Calculated properties

| crystal | space group | case | method | V/N [Å³ per atom] |
|---|---|---|---|---|
| tetragonal SrCaHf2O6 | I-42m | - | MACE-MPA-0 (machine-learned potential) | 13.5 |
| rhombohedral CsSrF3 | R-3c | - | PET-MAD-S 1.6 (machine-learned potential) | 21.5 |
| Bi2RuFeO6 | R3 | -2% biaxial strain in the (11-20) plane | GGA-PBEsol | 11.9 |
| SnPbHf2O6 | Amm2 | +2% biaxial strain in the (010) plane | SevenNet-0 (machine-learned potential) | 14.9 |
| trigonal Co3Al | P-3m1 | -1% uniaxial strain parallel to [11-20] | MACE-MPA-0 (machine-learned potential) | 11.6 |
| hexagonal Ca2EuAl3Si3 | P63/mmc | - | PBE+U | 22.8 |
| cubic Pt2ZnSn | F-43m | at a pressure of 8 GPa | GGA-PBEsol | 15.6 |
| monoclinic Ta2TiVC4 | P2/m | biaxially strained by +1% in the (001) plane | GGA-PBEsol | 10.3 |